Calculated properties

When KCd2InSe2S2 [Fmm2] is calculated with PET-OMat-S+D3(BJ) (machine-learned potential), the G_VRH is 7.98 GPa, the aggregate Young's modulus Y (VRH) is 21.90 GPa, the Poisson's ratio from the Hill-averaged bulk and shear moduli is 0.373, the polycrystalline longitudinal sound velocity is 2.978 km/s, the transverse elastic wave velocity in the polycrystal is 1.342 km/s and the elastic Debye temperature θD is 148.1 K.

We ran MACE-MPA-0 (machine-learned potential) on BaSrZnO2Br2 [Cm] and found that its G_VRH is 15.34 GPa, its aggregate Young's modulus Y (VRH) is 40.05 GPa, its ω_max(Γ) of the simulation cell is 663.3 cm^-1, its Poisson's ratio from the Hill-averaged bulk and shear moduli is 0.305, its polycrystalline longitudinal sound velocity is 3.413 km/s and its transverse elastic wave velocity in the polycrystal is 1.806 km/s.